First-principles data

Crystal  Space group  Case  lab value  Method  Remark  Result
HfTi4N5  Immm  at 2 GPa  -  GGA-PBE  -  cell length a 3.046 Å; unit-cell parameter b 4.311 Å; lattice constant c 15.23 Å; ρ_calc 7.304 g/cc; mean NN distance 2.127 Å; smallest first-neighbour distance of hafnium 2.156 Å
Ba3Ti2SnO9  P4/mmm  at 8 GPa  -  GGA-PBE  doubtful  reciprocal of the direction-averaged inverse hole effective mass 1.168 m_0
rhombohedral MoTaCSi  R3m, No. 160  -  -  GGA-PBE  -  calculated VBM–CBM gap 0.0 eV
trigonal lanthanum lutetium oxide  P3m1, No. 156  uniaxial ε_[0001] = +1.6%, ε⊥ = 0  unstrained LaLuO3 (perovskite, Pnma): optical gap 5.6 eV  PBE+D3(BJ)  -  calculated direct gap Eg,dir 4.341 eV